First-principles data

## CCo₂Eu₂Ge (space group Immm, orthorhombic)
r2SCAN results
europium 5d density of states at the Fermi energy per eV per europium atom: 0.14
europium 4f density of states at the Fermi energy per eV per europium atom: 1.50
cobalt 3d density of states at the Fermi energy per eV per cobalt atom: 0.35
germanium 4s density of states at the Fermi energy per eV per germanium atom: 0.010
germanium 4p density of states at the Fermi energy per eV per germanium atom: 0.22
carbon 2p density of states at the Fermi energy per eV per carbon atom: 0.12

## AgHf₄Pd (space group P4/mmm, tetragonal)
r2SCAN results
hafnium 5d density of states at the Fermi energy per eV per hafnium atom: 0.60
palladium 4d density of states at the Fermi energy per eV per palladium atom: 0.37
silver 4d density of states at the Fermi energy per eV per silver atom: 0.056

## Al₂MgPt (space group Cmcm, orthorhombic)
r2SCAN results
platinum 5d density of states at the Fermi energy per eV per platinum atom: 0.16
aluminum 3p density of states at the Fermi energy per eV per aluminum atom: 0.39

## orthorhombic B₄Rh₄Tm
r2SCAN results
thulium 5d density of states at the Fermi energy per eV per thulium atom: 0.41
rhodium 4d density of states at the Fermi energy per eV per rhodium atom: 0.51
boron 2p density of states at the Fermi energy per eV per boron atom: 0.23

## Al₃Hf₂Pd (space group P6₃/mmc, hexagonal)
r2SCAN results
hafnium 5d density of states at the Fermi energy per eV per hafnium atom: 1.20
palladium 4d density of states at the Fermi energy per eV per palladium atom: 0.28
aluminum 3p density of states at the Fermi energy per eV per aluminum atom: 0.18

## CoIr₂ (space group Cmcm, orthorhombic)
r2SCAN results
cobalt 3d density of states at the Fermi energy per eV per cobalt atom: 0.83
iridium 5d density of states at the Fermi energy per eV per iridium atom: 0.66

## Ga₂Te₂Ti₅ (space group Cmce, orthorhombic)
r2SCAN results
titanium 3d density of states at the Fermi energy per eV per titanium atom: 0.67
gallium 4s density of states at the Fermi energy per eV per gallium atom: 0.004
gallium 4p density of states at the Fermi energy per eV per gallium atom: 0.073
tellurium 5s density of states at the Fermi energy per eV per tellurium atom: 0.004
tellurium 5p density of states at the Fermi energy per eV per tellurium atom: 0.058

## AuFe₂Sc₈ (space group C2/m, monoclinic)
r2SCAN results
scandium 3d density of states at the Fermi energy per eV per scandium atom: 0.65
iron 3d density of states at the Fermi energy per eV per iron atom: 0.41
gold 5d density of states at the Fermi energy per eV per gold atom: 0.040

## Ti4MnBe3 (space group P4/mmm)
r2SCAN results
titanium 3d density of states at the Fermi energy per eV per titanium atom: 0.50
manganese 3d density of states at the Fermi energy per eV per manganese atom: 0.34

## ordered Ba₁.₅Sr₃.₅Ga₂ (space group C2/m, monoclinic)
r2SCAN results
barium 5d density of states at the Fermi energy per eV per barium atom: 0.54
strontium 4d density of states at the Fermi energy per eV per strontium atom: 0.44
gallium 4s density of states at the Fermi energy per eV per gallium atom: 0.010
gallium 4p density of states at the Fermi energy per eV per gallium atom: 1.08

## V5Mo4Co (space group P4/mmm)
r2SCAN results
vanadium 3d density of states at the Fermi energy per eV per vanadium atom: 0.82
molybdenum 4d density of states at the Fermi energy per eV per molybdenum atom: 0.49
cobalt 3d density of states at the Fermi energy per eV per cobalt atom: 0.48

## CaCuZn (space group C2/m, monoclinic)
r2SCAN results
calcium 3d density of states at the Fermi energy per eV per calcium atom: 0.56
copper 3d density of states at the Fermi energy per eV per copper atom: 0.071
zinc 3d density of states at the Fermi energy per eV per zinc atom: 0.006